Computed values

C$_{4}$H$_{6}$ClLiO$_{6}$ [P-1, triclinic] was studied in GW (G₀W₀@r2SCAN), where its calculated E$_{gap}$ equals 9.44 eV. Within r2SCAN+rVV10, the 119Sn Mössbauer spectrum of Sn$_{7}$Te$_{10}$ [R-3m, rhombohedral] is found to have a ⟨δ⟩ relative to CaSnO$_{3}$ or SnO$_{2}$ of 2.69 mm/s. Ra$_{2}$YbSnO$_{6}$ [Fm-3m, cubic] was studied in r2SCAN meta-GGA, where its density of states at the Fermi energy including spin-orbit interaction equals 0.28 per eV per atom. Within r2SCAN+rVV10, Tl2In3I5 [C2/m] is found to have a Bader partial charge averaged over Tl sites of 0.58 e, a Bader partial charge averaged over In sites of 0.63 e and a Bader partial charge averaged over I sites of -0.61 e. C12H16Cu3N16O2 [C2/m] was studied in r2SCAN+rVV10 shifted to the HSE06 gap, where its n(589 nm) at 21° from c equals 1.78, its 589 nm refractive index along an indicatrix axis inclined at 41° to a equals 1.94 and its n$_{b}$(589 nm) equals 1.99. Within r2SCAN+U+rVV10, VF$_{4}$ [Cmmm, orthorhombic] is found to have an electron effective mass along the c axis of 15 m0, an electron effective mass m$_{e}$* along the b direction of 17 m0 and an electron effective mass along a of 32 m0. Zr$_{5}$Ge$_{3}$B [P6$_{3}$/mcm, hexagonal] was studied in r2SCAN meta-GGA, where its Bader partial charge averaged over Zr sites equals 1.35 e, its Bader partial charge averaged over Ge sites equals -1.69 e and its Bader partial charge averaged over B sites equals -1.69 e. Within r2SCAN+rVV10, Hg$_{2}$SnSe$_{4}$ [I-42m, tetragonal] is found to have a closest Sn–Se contact distance of 2.55 angstrom and a closest Hg–Se contact distance of 2.67 angstrom. V$_{2}$Pd$_{6}$Au [C2/m, monoclinic] was studied in r2SCAN meta-GGA, where its max. atomic-sphere spin moment m$_{s}$ equals 1.77 μB. Within r2SCAN meta-GGA, Sr$_{2}$Pt$_{2}$Cu [Immm, orthorhombic] is found to have a PDOS(E$_{F}$) of strontium 4d orbitals per eV per atom of Sr of 0.24, a PDOS(E$_{F}$) of platinum 5d orbitals per eV per atom of Pt of 0.17 and a PDOS(E$_{F}$) of copper 3d orbitals per eV per atom of Cu of 0.11. Within r2SCAN+U, K$_{2}$MnV$_{4}$O$_{12}$ [P2$_{1}$/c, monoclinic] is found to have a shear modulus μ of 19.7 GPa, an elastic modulus (E) of 49.1 GPa, a Poisson ratio (ν) of 0.25, a D$_{calc}$ of 2.87 g/cc, a modulus of hydrostatic compression of 27.1 GPa and a universal anisotropy index A^U of 1.5. As measured, it has a density of 2.85 g/cm³ (ronneburgite, single crystal, calculated from X-ray cell). Se$_{2}$S [P2$_{1}$, monoclinic] was studied in r2SCAN+rVV10 shifted to the HSE06 gap, where its calculated E$_{onset}$ − E$_{g}$ equals 0.04 eV, its E$_{onset}$ (direct absorption, α = 10/μm) equals 2.77 eV, its direct contribution to the absorption coefficient at 589 nm equals 0.00 per μm and its ideal solar cell efficiency for a 0.5 μm thick absorber with direct absorption only equals 16.5 %.